DFT results

According to r²SCAN, Ba4TeSI2 (P-1) has a density of states within about 0.4 eV of the Fermi level of 0.440 states/eV per atom and an energy relative to the P2/m order of 21.02 meV/atom.